Calculated properties

## reaction Mo(NH2)(Cp)* + H* → Mo(NH2)* + CpH* on Mo/N-terminated β-Mo2N(001)
rev-vdW-DF2 results
remark: this method puts whole depositions too far uphill
reaction energy (each species adsorbed separately): 0.72 eV

## amorphous Ta$_2$O$_5$ film surface with an areal OH density of 4.7/nm², reaction Ru(tmm)(CO)3 → Ru(tmm)(CO)2* + CO (Ru(tmm)(CO)3 = tricarbonyl(trimethylenemethane)ruthenium), lateral cell area: 1.27 nm²
rev-vdW-DF2//r2SCAN+rVV10 results
remark: not checked against measurements; one patch of a glass that a learned potential made; the slab has a lower form
reaction energy (from the separated reactants to the adsorbed products): 0.37 eV
reaction energy (from the separated reactants to the separated products): 0.61 eV
desorption energy of the gaseous product: 0.23 eV

## SiH$_4$(a) → SiH$_3$(a) + H(a) on the Ru(10-11) facet
RPBE//rev-vdW-DF2 results
remark: not checked against measurements
reaction energy (each species adsorbed separately): -0.90 eV

## clean TiN(100), etch step *NH2 + *NH → *N + NH3(g) (NH3 forming from NH2 and a neighbouring NH; once the site has reacted with 3 HCl), lateral cell area of 1.16 nm²
RPBE//r2SCAN+rVV10 results
remark: not checked against measurements; the initial surface has a lower form; the initial surface may have a lower form
reaction energy (to the separated products): -1.03 eV

## N-N bond scission in adsorbed N$_2$ to give 2 N* on Rh(111)
rev-vdW-DF2 results
remark: not checked against measurements
reaction energy (each species adsorbed separately): -0.35 eV

## reaction Zn(iPr-amd)* → Zn* + iPr-amd* on Cu(111), iPr-amd: N,N'-diisopropylacetamidinate
r2SCAN+rVV10//rev-vdW-DF2 results
remark: this method puts whole depositions too far uphill
reaction energy (each species adsorbed separately): 0.40 eV

## the reaction Ta(HI)NI2* → TaNI2* + HI* on N-terminated ε-TaN(10-11)
optB88-vdW//rev-vdW-DF2 results
remark: this method puts whole depositions too far uphill
reaction energy (each species adsorbed separately): -0.63 eV

## the reaction RhCl* + H* → Rh* + HCl* on Si-terminated MnP-type RhSi(011) (axes b < a < c)
r2SCAN+rVV10//rev-vdW-DF2 results
remark: this method puts whole depositions too far uphill
reaction energy (each species adsorbed separately): 1.54 eV

## surface reaction CH$_3$NH$_2$_ads → CH$_2$NH$_2$_ads + H_ads on NiSi(010) terminated by both Ni and Si atoms (axis convention b < a < c)
optB88-vdW//rev-vdW-DF2 results
remark: not checked against measurements
reaction energy (each species adsorbed separately): -0.38 eV

## amorphous HfO$_2$ film surface with an areal OH density of 6.7/nm², reaction OH* + BuCCH → C6H9* + H2O (BuCCH = 1-hexyne), lateral cell area: 1.19 nm²
r2SCAN+rVV10 results
remark: not checked against measurements; one patch of a glass that a learned potential made
reaction energy (from the separated reactants to the adsorbed products): -0.33 eV
reaction energy (from the separated reactants to the separated products): 0.62 eV
desorption energy of the gaseous product: 0.95 eV

## clean Si(001)-(2×1) under +3.0% biaxial strain, reaction P (adatom) + Si (top layer) → P (top layer) + Si (adatom) (an adatom's exchange into the top layer), 2.51 nm² slab cell
RPBE//r2SCAN+rVV10 results
remark: not checked against measurements; a bare dimer is flat rather than buckled in some state; its electronic state is in doubt; on this stretched face a flat dimer may be lower
reaction energy: -0.18 eV

## NH$_2$/NH-terminated amorphous Si$_3$N$_4$ (4.3 NH$_2$/nm², 4.3 NH/nm²), reaction C11H19O2* + H2 → Hthd + H* at a full inhibitor layer of 2,2,6,6-tetramethyl-3,5-heptanedione (enol) (bound by Hthd + NH2* → C11H19O2* + NH3; 1.7 per nm²), lateral cell area: 1.16 nm²
optB88-vdW//r2SCAN+rVV10 results
remark: r2SCAN+rVV10 missed its lab check on layers' densities and losses; its edge-sharing tetrahedra may be unusually reactive; one patch of a glass that a learned potential made; the slab has a lower form
reaction energy (from the separated reactants to the adsorbed products): 0.36 eV
reaction energy (from the separated reactants to the separated products): 1.49 eV
desorption energy of the gaseous product: 1.12 eV

## the reaction N2H4* + Cl* → NH2NH* + HCl* on Ni(111)
optB88-vdW//rev-vdW-DF2 results
remark: not checked against measurements
reaction energy (each species adsorbed separately): 1.15 eV

## elementary step NH$_3$* + I* → NH$_2$* + HI* on Mo(110)
RPBE//rev-vdW-DF2 results
remark: not checked against measurements
reaction energy (each species adsorbed separately): 1.72 eV

## α-cristobalite SiO$_2$(101) with single silanols (one OH per surface Si) at 4.9 per nm², reaction O-Zr(NMe2)3* + H2O → O-Zr(NMe2)2(OH)* + HNMe2 (co-reactant's ligand exchange; following O-H* + Zr(NMe2)4 → O-Zr(NMe2)3* + HNMe2; the grafted Zr is bonded to one O and one OH of the surface), 1.63 nm² slab cell
ωB97M-V//r2SCAN+rVV10 results
remark: not checked against measurements; other bonds change too; the starting surface has a lower form
reaction energy (from the separated reactants to the separated products): -1.65 eV
reaction energy (from the separated reactants to the adsorbed products, before desorption): -1.42 eV

## hydrogen-covered silicon (001) 2×1 surface, reaction H* + H* → H2(g) (recombinative desorption) at the two atoms of one dimer (Si-H and Sn-H), 2.36 nm² slab cell
r2SCAN+rVV10 results
remark: not checked against measurements; the surface rearranged as it relaxed
reaction energy (to the separated products): 1.50 eV
reaction energy (to the adsorbed products, before desorption): 1.43 eV
desorption energy of the gaseous product: 0.06 eV